Computed values

We ran vdW-DF2 on a neutral Ni vacancy in LaNiSiN (P4/nmm) (32-atom cell, from the pure elements) (remark: doubtful: it includes the strain energy of another functional's geometry) and found that its formation energy E_f is 1.55 eV.
When neutral interstitial oxygen (O_i) in CsCu4S3 (P4/mmm) (pure-element reservoirs, 32-atom supercell) is calculated with LDA (remark: doubtful: it includes the strain energy of another functional's geometry), the formation energy E_f is -1.49 eV.
We ran BEEF-vdW on a neutral sulfur monovacancy (VS) (next to 4 Cd) in Cd2ZnS2Se (Cm) (pure-element reservoirs, 24-atom supercell) (remark: doubtful: it includes the strain energy of another functional's geometry) and found that its formation energy E_f is 1.85 eV.
We ran PBEsol on a neutral O vacancy (2-fold site) in Sr2Nb2O7 (C2/m) (33-atom cell, from the pure elements) and found that its formation energy E_f is 5.84 eV.
We ran HSE06 on a neutral zinc-on-tin antisite (ZnSn) in PtCuZn3Sn2 (P63/mmc) (pure-element reservoirs, 42-atom supercell) (remark: doubtful: it includes the strain energy of another functional's geometry) and found that its formation energy E_f is -0.18 eV.
We ran LDA on a neutral silicon monovacancy (VSi) (next to 1 Ge, 1 Si and 2 Sn) in Sn2Ge11Si3 (Pm) (pure-element reservoirs, 32-atom supercell) (remark: doubtful) and found that its formation energy E_f is 1.50 eV.
When a neutral niobium-on-tantalum antisite (NbTa) in TiTaNbIr (F-43m) (pure-element reservoirs, 32-atom supercell) is calculated with r2SCAN, the formation energy E_f is 0.10 eV.
We ran HSE06 on a neutral Ga-on-Co antisite (next to 3 Ga and 6 Zr) in Zr3Co2Ga4 (P-6) (27-atom cell, from the pure elements) (remark: doubtful: it includes the strain energy of another functional's geometry) and found that its formation energy E_f is -0.92 eV.
We ran optPBE-vdW on a neutral copper-on-silicon antisite (CuSi) in Cu6InSi (Pmm2) (pure-element reservoirs, 32-atom supercell) (remark: doubtful: it includes the strain energy of another functional's geometry) and found that its formation energy E_f is 0.03 eV.
When a neutral copper monovacancy (VCu) in PtPd4Cu4 (I4/mmm) (pure-element reservoirs, 27-atom supercell) is calculated with HSE06 (remark: doubtful: it includes the strain energy of another functional's geometry), the formation energy E_f is 1.61 eV.
We ran PBEsol on a neutral yttrium-on-scandium antisite (YSc) in YScIn2N4 (P2/m) (pure-element reservoirs, 32-atom supercell) and found that its formation energy E_f is 0.17 eV.
When a neutral antimony-on-phosphorus antisite (SbP) (site 1 of 3) in In4P3Sb (P1) (pure-element reservoirs, 32-atom supercell) is calculated with r2SCAN, the formation energy E_f is 0.32 eV.
We ran LDA on a neutral B vacancy (site 1 of 2) in CaAlB3O7 (Cmme) (48-atom cell, from the pure elements) (remark: doubtful: it includes the strain energy of another functional's geometry) and found that its formation energy E_f is 11.66 eV.
When the neutral indium self-interstitial (In_i) in Ti5In3 (Cmmm) (supercell of 32 atoms, under indium-rich conditions) is calculated with HSE06 (remark: doubtful: it includes the strain energy of another functional's geometry), the formation energy E_f is 3.54 eV.
When a neutral magnesium monovacancy (VMg) in MgGa2 (Fd-3m) (supercell of 48 atoms, under gallium-rich conditions) is calculated with PET-OMat-S (machine-learned potential), the formation energy E_f is 0.53 eV.
We ran AM05 on a neutral yttrium-on-iridium antisite (YIr) in SrYIr4 (F-43m) (pure-element reservoirs, 24-atom supercell) (remark: doubtful: it includes the strain energy of another functional's geometry) and found that its formation energy E_f is 0.83 eV.
We ran r2SCAN on a neutral Zn interstitial in LaZnSi (P63/mmc) (24-atom cell, from the pure elements) and found that its formation energy E_f is 1.27 eV.
We ran TM on a neutral yttrium monovacancy (VY) in MgYAu2 (P4/mmm) (pure-element reservoirs, 32-atom supercell) and found that its formation energy E_f is 2.24 eV.
When a neutral V vacancy (site 1 of 2) in HfV6Ga6 (Immm) (26-atom cell, from the pure elements) is calculated with r2SCAN, the formation energy E_f is 2.29 eV.
When a neutral H interstitial in In6N5As (Cm) (36-atom cell, from the pure elements) is calculated with MS0 (remark: doubtful: it includes the strain energy of another functional's geometry), the formation energy E_f is 0.24 eV.
We ran r2SCAN on a neutral selenium monovacancy (VSe) (3-fold site) in Cs2SrSn2Se4 (C2/m) (pure-element reservoirs, 27-atom supercell) and found that its formation energy E_f is 2.71 eV.
We ran LDA on a neutral zinc monovacancy (VZn) (next to 1 Se and 3 Te) in Zn5SSe2Te2 (Cm) (pure-element reservoirs, 30-atom supercell) (remark: doubtful: it includes the strain energy of another functional's geometry) and found that its formation energy E_f is 2.57 eV.
When a neutral strontium monovacancy (VSr) (12-fold site) in SrYO (P-1) (pure-element reservoirs, 36-atom supercell) is calculated with HSE06 (remark: doubtful: it includes the strain energy of another functional's geometry), the formation energy E_f is 0.99 eV.
When a neutral francium monovacancy (VFr) in FrRbMnF6 (F-43m) (pure-element reservoirs, 36-atom supercell) is calculated with r2SCAN, the formation energy E_f is 7.06 eV.
We ran r²SCAN+D3(BJ) on a neutral gallium-on-tellurium antisite (GaTe) (site 1 of 4) in InGa3Te2Se2 (P3m1) (pure-element reservoirs, 48-atom supercell) and found that its formation energy E_f is 2.42 eV.
When a neutral Nb-on-Ta antisite in TaNbPd (P4/nmm) (24-atom cell, from the pure elements) is calculated with r2SCAN, the formation energy E_f is 0.09 eV.
We ran LDA on a neutral titanium monovacancy (VTi) (next to 2 C and 1 N) in Ti8C3N2 (C2/m) (pure-element reservoirs, 26-atom supercell) (remark: doubtful: it includes the strain energy of another functional's geometry) and found that its formation energy E_f is 4.46 eV.
When a neutral ruthenium-on-aluminum antisite (RuAl) (8-fold site) in Ru3PtAl4 (R-3m) (pure-element reservoirs, 32-atom supercell) is calculated with PBEsol, the formation energy E_f is 3.03 eV.
We ran MACE-MPA-0 (machine-learned potential) on a neutral lanthanum monovacancy (v_La) in LaVNiP2 (I-4m2) (pure-element reservoirs, 25-atom supercell) and found that its formation energy E_f is 3.27 eV.
We ran LDA on neutral interstitial hydrogen (H_i) in Ti4Co7Ge6 (Im-3m) (pure-element reservoirs, 34-atom supercell) (remark: doubtful: it includes the strain energy of another functional's geometry) and found that its formation energy E_f is -0.17 eV.
When a neutral aluminum monovacancy (VAl) (site 3 of 3) in Rh4PtAl5 (P4/mmm) (pure-element reservoirs, 40-atom supercell) is calculated with r2SCAN, the formation energy E_f is 2.70 eV.
We ran r²SCAN+rVV10 on a neutral Fe-on-Ta antisite in K3Ta2FeO9 (P-3m1) (30-atom cell, from the pure elements) and found that its formation energy E_f is 8.36 eV.